formula, system, functional, remark, "formation energy (against Al(s), CH4(g), NH3(g), HCl(g) and H2(g)) [eV]"
Al(iPr-amd)Cl adsorbed on Al/Cu-terminated θ-CuAl2(101), "iPr-amd: N,N'-diisopropylacetamidinate", r2SCAN+rVV10//rev-vdW-DF2, the same calculation in rev-vdW-DF2 missed its lab check, 3.73